Li$_{2}$MgHfS$_{4}$ (space group No. 119) by DFT-HSE06 → theoretical minimum direct band gap 1.77 eV
MgB$_{2}$C$_{4}$ (space group No. 63) by DFT-r2SCAN → net magnetization 0.00 Bohr magnetons per atom
Hf$_{2}$SiTe$_{2}$ (space group No. 166) by DFT-r2SCAN → mass density 8.18 g/cm3, energy relative to the most stable decomposition products 109 meV per atom, crystal binding energy relative to isolated atoms 5.22 eV atom⁻¹, density of states at the Fermi energy 0.27 per eV per atom
Ta$_{2}$Ni$_{9}$Zn (space group No. 166) by DFT-r2SCAN → mass density 11.34 g/cm3, crystal binding energy relative to isolated atoms 5.19 eV atom⁻¹, density of states at the Fermi energy 0.286 per eV per atom
Al$_{2}$CrI$_{2}$Cl$_{8}$ (space group No. 12) by r2SCAN+U → V/N 34.1 Å3/atom
CaIrCd2 (space group Cmcm) by DFT-r2SCAN → net magnetization 0.00 Bohr magnetons per atom
BaFe$_{2}$O$_{4}$ (space group No. 40), transition: Néel by r2SCAN linear response, Monte Carlo → T_N (linear response) 1020 K; vs measured: BaFe2O4 (orthorhombic, Cmc21): Néel temperature = 880 K
Nb$_{3}$Mo$_{4}$N$_{5}$ (space group No. 187) by DFT-r2SCAN → V/N 11.4 Å3/atom
ScTaBe$_{2}$B$_{2}$ (space group No. 187) by DFT-r2SCAN → incompressibility 178 GPa
CsMnFeTe$_{3}$ (space group No. 20) by r2SCAN+rVV10 → maximum local moment m$_{max}$ 4.32 Bohr magnetons, spontaneous magnetization 0.00 T, min(E$_{non}$-FM) − E$_{FM}$ -236 meV per magnetic atom
wurtzite AlP (space group No. 186) by r2SCAN+rVV10 → theoretical energy gap 2.25 eV; vs measured: AlP (zincblende, F-43m): band gap = 2.43 eV (300 K, indirect)
Ni$_{2}$CoSe$_{3}$ (space group No. 193) by r2SCAN+rVV10 → incompressibility 97 GPa